Formula, Space group, Method, Remark, Result
LaAg2InO2Se2, P4mm, DFT (PBEsol), without LO-TO splitting, highest phonon wavenumber at q = 0 (without LO–TO splitting) 436 cm⁻¹
Rb2Si3Te5, C2/m, PET-MAD-S 1.6 (machine-learned potential), -, volume per atom 34.7 Å3/atom
trigonal Co₃AuAl₄, "P3m1, no. 156", rVV10, -, D(E) averaged from about 0.2 eV below to about 0.2 eV above E_F 0.822 states/eV per atom; spin polarisation near the Fermi level -36.28 %; G_Hill 36.68 GPa; Hill-averaged Young's modulus 99.92 GPa; C11 170.8 GPa; C12 112.7 GPa
tetragonal CdSb₂, "I4₁22, no. 98", HSEsol, -, calculated band gap 0.30 eV